First-principles data

Q: What does PBEsol give for In2PSb(11-20) in No. 160 (d_slab = 8.7 Å)?
A: The surface energy is 0.44 J/m2.

Task: estimate the LDA result for the (010) surface of Ba3Cd2Sb4 in C2/m (9.9 Å film) (remark: doubtful: it includes the strain energy of another functional's geometry).
Answer: surface energy 0.71 J/m2

Task: estimate the r2SCAN result for Mg3SSeTe(11-20) in No. 156 (d_slab = 6.4 Å) (remark: doubtful: it includes the strain energy of another functional's geometry).
Answer: surface energy 0.48 J/m2

Task: estimate the SevenNet-0 (machine-learned potential) result for NbVAsP(100) in No. 44 (d_slab = 5.0 Å).
Answer: surface energy 1.67 J/m2

Task: estimate the PET-OMat-S (machine-learned potential) result for Ge2BiSbTe5(010) in No. 8 (d_slab = 6.2 Å).
Answer: surface energy 0.05 J/m2

Task: estimate the PET-OMat-S (machine-learned potential) result for the (010) surface of FeNiB2 in Pmc21 (3.9 Å film).
Answer: surface energy 2.31 J/m2

Q: What does PET-OMat-S (machine-learned potential) give for AgCuSn(100) in No. 139 (d_slab = 6.2 Å) (remark: doubtful: the cells may differ in a second way, such as a distortion that only some of them made, so their differences needn't come from the stated change)?
A: The surface energy is 0.72 J/m2.

Task: estimate the PET-OMat-S (machine-learned potential) result for PtSTe(11-20) in No. 156 (d_slab = 5.8 Å).
Answer: surface energy 0.68 J/m2